First-principles data

According to r²SCAN, CuPtAsS3 [P21] has a density of 6.98 g/cc, an atomization energy per atom of 3.86 eV atom⁻¹ and a total density of states (TDOS) at E_F of 0.216 per eV per atom.
At the r²SCAN level, TiVP [No. 62] shows a density of 5.34 g/cc, an energy above the convex hull of competing phases of -149 meV atom⁻¹, an atomization energy per atom of 5.43 eV atom⁻¹ and a total density of states (TDOS) at E_F of 0.43 per eV per atom.
According to r²SCAN, K2NaVO4 [No. 11] has a density of 2.78 g/cc, an energy above the convex hull of competing phases of -12 meV atom⁻¹ and an atomization energy per atom of 4.73 eV atom⁻¹.
According to r²SCAN, Rb2OsO4 [No. 189] has a density of 5.67 g/cc and an atomization energy per atom of 4.52 eV atom⁻¹.
According to r²SCAN, La2PtSi3 [Fddd] has a density of 6.99 g/cc, an energy above the convex hull of competing phases of -72 meV atom⁻¹, an atomization energy per atom of 5.69 eV atom⁻¹ and a total density of states (TDOS) at E_F of 0.57 per eV per atom.
According to r2SCAN+rVV10, Th(PO2F2)(PO4) [P21/c] has a density of 4.66 g/cc, an energy above the convex hull of competing phases of 29 meV atom⁻¹ and an atomization energy per atom of 6.03 eV atom⁻¹.
According to vdW-DF3-opt2, SrPtO3 [No. 63] has a density of 8.79 g/cc and an energy above the convex hull of competing phases of -25 meV atom⁻¹.
According to r2SCAN+rVV10, TlCu2NbS4 [No. 40] has a density of 5.11 g/cc, an energy above the convex hull of competing phases of -2 meV atom⁻¹ and an atomization energy per atom of 4.44 eV atom⁻¹.